formula  space group  functional  remark  result  expt.
K2Ba4Sr2Cr2ZrTiRu4O24  C2/m  r2SCAN meta-GGA  -  maximum on-site magnetic moment 2.18 Bohr magnetons; μ_0M_s 0.00 T; E(lowest non-FM order) − E(FM) -229 meV per magnetic atom  -
CsRb$_3$CaCr$_3$Br$_6$Cl$_6$  P4mm  r2SCAN+rVV10  the magnetic order is undecided  maximum on-site magnetic moment 3.58 Bohr magnetons; μ_0M_s 0.25 T; abs((N_↑ − N_↓)/(N_↑ + N_↓)) at E$_F$ 100 %; E(lowest non-FM order) − E(FM) 0.0 meV per magnetic atom  -
CuO$_2$  Pnnm  r2SCAN+U  -  maximum on-site magnetic moment 0.61 Bohr magnetons; μ_0M_s 0.00 T; E(lowest non-FM order) − E(FM) -46 meV per magnetic atom  -
Fe7CuAl14  P4/mmm  r2SCAN meta-GGA  -  maximum on-site magnetic moment 1.02 Bohr magnetons; μ_0M_s 0.00 T; abs((N_↑ − N_↓)/(N_↑ + N_↓)) at E$_F$ 0.00 %; E(lowest non-FM order) − E(FM) -19 meV per magnetic atom  -
Fe$_3$TeI$_4$  Pc  r2SCAN+U+rVV10  -  maximum on-site magnetic moment 3.64 Bohr magnetons; μ_0M_s 0.00 T; abs((N_↑ − N_↓)/(N_↑ + N_↓)) at E$_F$ 0.00 %; E(lowest non-FM order) − E(FM) -20 meV per magnetic atom  -
PtAlCrSe4  P21/m  r2SCAN+rVV10  the magnetic order is undecided  maximum on-site magnetic moment 2.98 Bohr magnetons; μ_0M_s 0.23 T; E(lowest non-FM order) − E(FM) 0.0 meV per magnetic atom  -
W$_2$FePd  P4/nmm  r2SCAN meta-GGA  -  maximum on-site magnetic moment 3.08 Bohr magnetons; μ_0M_s 0.00 T; abs((N_↑ − N_↓)/(N_↑ + N_↓)) at E$_F$ 0.00 %; E(lowest non-FM order) − E(FM) -5 meV per magnetic atom  -
Nb$_8$Fe$_{15}$Ru  R-3m  DFT (PBEsol)  the magnetic order is undecided  maximum on-site magnetic moment 1.39 Bohr magnetons; μ_0M_s 0.00 T; abs((N_↑ − N_↓)/(N_↑ + N_↓)) at E$_F$ 0.00 %; E(lowest non-FM order) − E(FM) -4 meV per magnetic atom  -
Cu$_2$IrO$_5$  C2/c  r2SCAN meta-GGA  -  maximum on-site magnetic moment 0.57 Bohr magnetons; μ_0M_s 0.09 T; abs((N_↑ − N_↓)/(N_↑ + N_↓)) at E$_F$ 24 %; E(lowest non-FM order) − E(FM) -27 meV per magnetic atom  -
CoO  Pm-3n  r2SCAN+U  -  maximum on-site magnetic moment 2.48 Bohr magnetons; μ_0M_s 0.00 T; E(lowest non-FM order) − E(FM) -64 meV per magnetic atom  CoO (rock salt, Fm-3m): ordered moment 3.8 μB (for Co)
AgCo(SeO3)2  P21/c  r2SCAN+U  -  maximum on-site magnetic moment 2.59 Bohr magnetons  -
LaHfFe$_2$  P3m1  r2SCAN meta-GGA  -  maximum on-site magnetic moment 2.71 Bohr magnetons; μ_0M_s 0.53 T; abs((N_↑ − N_↓)/(N_↑ + N_↓)) at E$_F$ 12 %; E(lowest non-FM order) − E(FM) 6 meV per magnetic atom  -
Fe7Ga4Al4  P-43m  DFT (PBEsol)  -  maximum on-site magnetic moment 1.13 Bohr magnetons; μ_0M_s 0.25 T; abs((N_↑ − N_↓)/(N_↑ + N_↓)) at E$_F$ 71 %; E(lowest non-FM order) − E(FM) 8 meV per magnetic atom  -
Ga$_3$MoO$_6$  Ia-3  r2SCAN meta-GGA  -  maximum on-site magnetic moment 1.67 Bohr magnetons; μ_0M_s 0.00 T; E(lowest non-FM order) − E(FM) -22 meV per magnetic atom  -
MgMn$_2$Te$_3$  P4/nmm  r2SCAN+rVV10  -  maximum on-site magnetic moment 4.14 Bohr magnetons; μ_0M_s 0.00 T; E(lowest non-FM order) − E(FM) -404 meV per magnetic atom  -
LaFeSiH  P4/nmm  r2SCAN meta-GGA  -  maximum on-site magnetic moment 2.49 Bohr magnetons; μ_0M_s 0.00 T; abs((N_↑ − N_↓)/(N_↑ + N_↓)) at E$_F$ 0.00 %; E(lowest non-FM order) − E(FM) -78 meV per magnetic atom  -
Fe$_2$O$_3$  Cmc2$_1$  r2SCAN+U  -  maximum on-site magnetic moment 3.63 Bohr magnetons; μ_0M_s 0.00 T; E(lowest non-FM order) − E(FM) -334 meV per magnetic atom  Fe2O3 (α, corundum, R-3c): ordered moment 5 μB (for Fe); Fe2O3 (γ, maghemite, spinel, Fd-3m): saturation magnetisation 0.503 T (298 K, approximate, bulk value)
Ca$_3$Sc  P-3  r2SCAN meta-GGA  -  maximum on-site magnetic moment 0.64 Bohr magnetons; μ_0M_s 0.00 T; abs((N_↑ − N_↓)/(N_↑ + N_↓)) at E$_F$ 0.00 %; E(lowest non-FM order) − E(FM) -10 meV per magnetic atom  -
Pa2CrSi2  Amm2  r2SCAN meta-GGA  -  maximum on-site magnetic moment 2.73 Bohr magnetons; μ_0M_s 0.00 T; abs((N_↑ − N_↓)/(N_↑ + N_↓)) at E$_F$ 0.00 %; E(lowest non-FM order) − E(FM) -116 meV per magnetic atom  -
Sr$_2$RuO$_5$  C2/c  r2SCAN meta-GGA  -  maximum on-site magnetic moment 0.94 Bohr magnetons; μ_0M_s 0.00 T; E(lowest non-FM order) − E(FM) -18 meV per magnetic atom  -
Li$_2$Mn$_2$GaTe$_5$  Cc  r2SCAN meta-GGA  -  maximum on-site magnetic moment 4.27 Bohr magnetons; μ_0M_s 0.34 T; abs((N_↑ − N_↓)/(N_↑ + N_↓)) at E$_F$ 100 %; E(lowest non-FM order) − E(FM) 22 meV per magnetic atom  -
K$_5$Ti$_6$Te$_{12}$  Cm  r2SCAN+rVV10  the magnetic order is undecided  maximum on-site magnetic moment 0.81 Bohr magnetons; μ_0M_s 0.08 T; abs((N_↑ − N_↓)/(N_↑ + N_↓)) at E$_F$ 100 %; E(lowest non-FM order) − E(FM) 0.0 meV per magnetic atom  -
Ta$_2$MnCoRu$_4$  P4/mmm  r2SCAN meta-GGA  -  maximum on-site magnetic moment 3.72 Bohr magnetons; μ_0M_s 0.69 T; abs((N_↑ − N_↓)/(N_↑ + N_↓)) at E$_F$ 48 %; E(lowest non-FM order) − E(FM) 13 meV per magnetic atom  -
Cu$_2$Sn$_2$O$_5$  P1  r2SCAN+rVV10  -  maximum on-site magnetic moment 0.56 Bohr magnetons; abs((N_↑ − N_↓)/(N_↑ + N_↓)) at E$_F$ 57 %  -
Fe$_3$VSeS$_3$  Cc  r2SCAN+D4  -  maximum on-site magnetic moment 3.20 Bohr magnetons; E(lowest non-FM order) − E(FM) -190 meV per magnetic atom  -
Bi$_2$NiS$_5$  P2/m  r2SCAN+rVV10  the magnetic order is undecided  maximum on-site magnetic moment 1.34 Bohr magnetons; μ_0M_s 0.00 T; abs((N_↑ − N_↓)/(N_↑ + N_↓)) at E$_F$ 0.00 %; E(lowest non-FM order) − E(FM) -64 meV per magnetic atom  -
KMn$_4$IrAs$_2$  P4/mmm  r2SCAN meta-GGA  -  maximum on-site magnetic moment 3.88 Bohr magnetons; μ_0M_s 0.00 T; abs((N_↑ − N_↓)/(N_↑ + N_↓)) at E$_F$ 0.00 %; E(lowest non-FM order) − E(FM) -286 meV per magnetic atom  -
Ru2IrO5  Pmn21  r2SCAN meta-GGA  the magnetic order is undecided  maximum on-site magnetic moment 0.24 Bohr magnetons; μ_0M_s 0.07 T; abs((N_↑ − N_↓)/(N_↑ + N_↓)) at E$_F$ 28 %; E(lowest non-FM order) − E(FM) 0.0 meV per magnetic atom  -
Co$_7$Al$_6$  I4/mmm  DFT (PBEsol)  the magnetic order is undecided  maximum on-site magnetic moment 1.35 Bohr magnetons; μ_0M_s 0.00 T; abs((N_↑ − N_↓)/(N_↑ + N_↓)) at E$_F$ 0.00 %; E(lowest non-FM order) − E(FM) -1 meV per magnetic atom  -
VFe$_4$Co$_3$Be$_{16}$  P-43m  r2SCAN meta-GGA  -  maximum on-site magnetic moment 2.54 Bohr magnetons; μ_0M_s 0.69 T; abs((N_↑ − N_↓)/(N_↑ + N_↓)) at E$_F$ 21 %  -
MnSeO$_3$  Pnma  r2SCAN+U+rVV10  -  maximum on-site magnetic moment 4.25 Bohr magnetons; μ_0M_s 0.00 T; E(lowest non-FM order) − E(FM) -15.9 meV per magnetic atom  ordered moment 4.64 μB (perovskite, for Mn, 2.6 K, neutron powder diffraction)
La$_2$NiSnS$_6$  P2$_1$/c  r2SCAN+rVV10  -  maximum on-site magnetic moment 1.34 Bohr magnetons; μ_0M_s 0.00 T; E(lowest non-FM order) − E(FM) -129 meV per magnetic atom  -